Computed values

crystal & symmetry & system & theory & remark & mask-induced best-focus difference between two pitches [nm] & film thickness required to reach an optical density of 3 at 193 nm [nm] & dense-line contrast of the mask [%] & 193 nm refractive index (RI) of the film & imaginary refractive index k of the film at 193 nm \\
\hline
YRu2Ge2 & I4/mmm & gap: HSE06 & an index that was given by hand & with an index that was given by hand & 5.2 & 43 & 94.9 & 2.22 & 2.43 \\
Al4GeTe & P4/nmm & gap: HSE06 & an index that was given by hand & with an index that was given by hand & 10.7 & 48 & 92.4 & 1.30 & 2.28 \\